Calculated properties

| Compound | Symmetry | Case | Functional | Remark | Result |
|---|---|---|---|---|---|
| amorphous AlF3 | - | reaction Al(CO)* + CO(g) → Al(CO)2* at a top Al atom (originally bonded to 5 F), 1.39 nm² cell | RPBE//r²SCAN+rVV10 | not checked against measurements; a state may be metastable; one site of one small amorphous model | reaction energy of the ligand's uptake 0.62 eV |
| Si(100)(2×1) with two H atoms per dimer (one on each Si) | - | etch step (*Si)2(*SiH)SiF + HF(g) + H2O(g) → (*Si)(*SiH)SiF2 + *SiH + H2O(g) (HF breaking the Si-Si back bond, with H2O as the proton's relay; doped with As; As in place of a subsurface Si, two bonds from the site), 1.18 nm² surface cell | HSE06-D3(BJ)//r²SCAN+rVV10 | not checked against measurements; a state is metallic, and so sensitive to the k-mesh; its electronic state is in doubt | co-adsorption energy of both molecules before reaction (negative if bound) -0.84 eV; reaction energy (from the separated reactants to the separated products, at the best site found) -0.60 eV |
| BN | F-43m | interstitial Cr, in the lowest form on its migration path | DFT (PBEsol) | not checked against measurements | relaxation volume (charge +2, Fermi level at the valence band top) 16.7 Å³; relaxation volume (charge +2, Fermi level at the conduction band bottom) 17.6 Å³ |
| a-SiO$_{2}$ slab with a surface OH concentration of 4.1 per nm² | - | reaction O-H* + (O)2Ta(NMe2)3* → (O)3Ta(NMe2)2* + HNMe2 (later ligand exchange; following O-H* + Ta(NMe2)5 → O-Ta(NMe2)4* + HNMe2 and then O-H* + O-Ta(NMe2)4* → (O)2Ta(NMe2)3* + HNMe2; the grafted Ta is bonded to two O of the surface), 1.45 nm² supercell | rev-vdW-DF2//r²SCAN+rVV10 | r2SCAN+rVV10 missed its lab check on barriers; a higher saddle may lie on the way; one patch of a glass that a learned potential made | activation barrier 0.59 eV; reverse barrier (from the adsorbed products) 0.79 eV; overall barrier (largest rise from any state to a later one, desorption included) 0.73 eV |
| baddeleyite-type hafnium oxide | - | S substitutional on O adjacent to a native O interstitial, lowest-energy configuration for each charge state | DD-r²SCAN | not checked against measurements | relaxation volume (charge -2, Fermi level at the valence band top) 10.3 Å³; relaxation volume (charge -2, Fermi level at the conduction band bottom) 7.8 Å³; slope of the formation energy with tensile biaxial strain in the (001) plane (charge -2, Fermi level at the valence band top) -196 meV/%; slope of the formation energy with tensile strain under uniaxial stress along [100] (charge -2, Fermi level at the valence band top) -82 meV/% |
| the gas-phase dissociative ionization e⁻ + W(CO)4(NMe3) → W(CO)4 + NMe3⁺ + 2 e⁻ | - | - | B2GP-PLYP-D3(BJ)//ωB97X-D3(BJ) | not checked against measurements | thermochemical threshold energy at 0 K 9.66 eV |
| the aqueous oxidation of the In-As bond of In(OH)2(H2O)-AsH2 (a cluster model of InAs) by H2O2 | - | 2 further explicit waters, etchant at 1 mol/L, multistep oxidation | PBE0-D3(BJ)/SMD//B3LYP-D4 | this method missed its lab check; the metal has fewer neighbors than in many solids, so may react far more easily than its film; the metal may hold too few waters; ωB97M-V's barriers on metals are below measured ones | Gibbs energy barrier at 25 °C (largest rise from the reactants or any minimum reached first) 120.4 kJ/mol; log10 of the Eyring rate per bond in s⁻¹ (25 °C, 1 mol/L of etchant) -8.3 |
| reaction Sc(Me-amd)Cp2* → Sc(cyclo[CCHCHCHCH])(Me-amd)(Cp)* + H* on Al/Sc-terminated Al3Sc(111) precovered with 15.3 Al per nm² | - | 2.03 nm² cell, Me-amd: N,N'-dimethylacetamidinate | r²SCAN+rVV10//rev-vdW-DF2 | the same calculation in rev-vdW-DF2 missed its lab check on clean surfaces' barriers; the surface itself rearranges; the layer rearranges into a higher form than its reference, and a lower one may exist; the barrier may be too low, as DFT didn't follow the whole path; only an estimate, as no saddle converged | activation barrier from the adsorbed reactant 0.71 eV; energy of the transition state relative to the gas-phase reactant -0.11 eV |
| amorphous In-Ga mixed oxide with a molar In-to-Ga ratio of 3:1 | - | O atom (bonded to 3 In; 3.21 Å from the defect) at interstitial H (charge -1; as H on metal; nearest metals Ga at 1.6 Å, Ga at 2.9 Å, In at 2.9 Å, In at 3.0 Å and Ga at 3.2 Å) | LAK on r²SCAN geometries | such values missed their lab check; a learned potential made the glass; usually not the lowest form at this charge | quadrupole coupling C_Q of ¹⁷O 4.73 MHz |
| Mo3Al | Pm-3n | Sb migration by the vacancy mechanism, starting from Sb on Mo's site and a vacancy of Mo, whose lowest pair has Sb moved to Al's site | RPBE on r²SCAN geometries | not checked against measurements; an upper bound; activation energies built on it missed their lab check | migration barrier (in all three dimensions) 3.47 eV; top of the highest hop in which the guest moves (above the lowest guest-vacancy pair) 1.81 eV |
| Ru$_{2}$Al$_{3}$ | No. 139 | Pt diffusion via vacancies, occupying the Ru lattice site, associated with a missing Ru atom | optB86b-vdW on r²SCAN geometries | not checked against measurements; an upper bound; activation energies built on it missed their lab check | migration barrier (within the (001) plane) 3.25 eV; upper bound on the migration barrier (in all three dimensions) 6.57 eV; top of the highest hop in which the guest moves (above the lowest guest-vacancy pair) 2.92 eV |
| an O vacancy near the interface of SiO2 on Si0.5Ge0.5(001) strained to Si | - | 5.7 Å into the amorphous SiO2 from interface 1, total charge 0, reaction: Si-Si + HF → Si-F + H-Si | r2SCAN meta-GGA | one path at one site in one model; the reactants have a lower arrangement; not checked against measurements | forward barrier 1.22 eV; reaction energy (final less initial state) -2.54 eV |